Computed values

DFT-PBEsol gives CdCuSb in F-43m a shear modulus μ of 27 GPa and a tensile modulus of 73 GPa.